Simulation summary

mBJ predicts that Pb₆S₅Se in C2/m has a calculated energy band gap of 0.93 eV.

In experiments on unstrained CaCl2 (Pnnm), the band gap is 10.5 eV (single crystal, XPS and quantum yield). HSE06 hybrid DFT predicts that CaCl2 in Fm-3m (on the lattice of SrCl2) has a calculated energy band gap of 5.82 eV.